Calculated properties

DFT (PBEsol) run on cubic Co3Al (Fm-3m, No. 225), (110) surface plane, 7.9 Å film finished: surface energy = 2.39 J/m²
PET-MAD-S 1.6 (machine-learned potential) run on VMoP2 (P-3m1), (10-10) surface, 5.4 Å film finished: surface energy = 1.62 J/m²
r2SCAN meta-GGA run on NbV2C (Cmcm), (010) surface, 13.2 Å film finished: surface energy = 3.03 J/m²
WC run on cubic ZnO2, (001) surface plane, 4.9 Å film finished: surface energy = 0.87 J/m²
r2SCAN meta-GGA run on tetragonal BaCdBiF (P4/nmm, No. 129), (100) surface plane, 6.9 Å film finished: surface energy = 0.52 J/m²
DFT (PBEsol) run on orthorhombic Ni2SnSb (Pmmn, No. 59), (001) surface plane, 13.5 Å film finished: surface energy = 1.29 J/m²
HSE06 hybrid DFT run on hexagonal LiBaP (P63/mmc, No. 194), (11-20) surface plane, 11.2 Å film finished: surface energy = 0.78 J/m²
PET-OMat-S (machine-learned potential) run on tetragonal Ni3Sb (I4/mmm, No. 139), (100) surface plane, 7.3 Å film finished: surface energy = 1.63 J/m²